First-principles data

SrPtO3 (space group Imma), +2% biaxial strain in the (100) plane, other dimensions held | hybrid DFT (HSE06) | calculated band gap: 1.39 eV
NbSi4C5 (space group Imm2) | DFT (r2SCAN) | bulk modulus: 215 GPa
Ca₂MoO₅ (space group C2), at 9 GPa | PET-OMAD-S (machine-learned potential) (remark: without LO-TO splitting) | highest zone-center phonon frequency: 815 cm-1
YFe₂Si₂ (space group I4/mmm) | DFT (r2SCAN) | density of states within about 0.2 eV of the Fermi level: 0.789 states/eV per atom | shear modulus (Hill average): 93.48 GPa | Young's modulus (Hill average): 232.1 GPa | elastic constant C11: 286.2 GPa | elastic constant C12: 95.92 GPa | elastic constant C13: 91.52 GPa
Cs₃KH₄ (space group Pm3̄m) | hybrid DFT (HSE06) | calculated band gap: 2.55 eV
RbKCa₂As₂ (space group P4mm) | vdW-DF3-opt2 | calculated smallest direct gap: 1.384 eV
Sr₂Zn₂GeSn (space group P6̄m2) | DFT-PBEsol | elastic constant C33: 49.71 GPa | elastic constant C44: 31.97 GPa | resistivity times mean free path, ρλ (mean over directions): 57.72 10⁻¹⁶ Ω m² | resistivity times mean free path, ρλ (in the basal plane): 46.24 10⁻¹⁶ Ω m² | resistivity times mean free path, ρλ (along c): 114.5 10⁻¹⁶ Ω m² | Poisson's ratio (Hill average): 0.216
Au2Sn (space group I4/mmm) | DFT (r2SCAN) | bulk modulus: 96 GPa
HfWCS (space group P6̄m2) | PET-MAD-S 1.6 (machine-learned potential) | elastic constant C44: 107.6 GPa | Poisson's ratio (Hill average): 0.291 | longitudinal speed of sound in a polycrystal: 4.827 km/s | transverse speed of sound in a polycrystal: 2.622 km/s | elastic Debye temperature: 362.1 K
In₂Al₃As₃P₂ (space group R3m), -0.5% biaxial strain in the (0001) plane | DFT-PBEsol (remark: without LO-TO splitting) | highest zone-center phonon frequency: 443 cm-1
Ta6Te3S (space group Amm2), -3% uniaxial strain along [010] | rVV10 | lowest optical phonon at the zone centre (negative if imaginary): 41.36 cm⁻¹
NiCu₄ (space group I4/m) | DFT (LDA) | density of states within about 0.4 eV of the Fermi level: 0.490 states/eV per atom